First-principles data

Crystal & Symmetry & Case & Functional & Displacement of Ru from the lattice site [Å] \\
\hline
zinc-blende GeSi & F-43m & Ru on Ge's site, ordered model, neutral & r²SCAN & 0.00 \\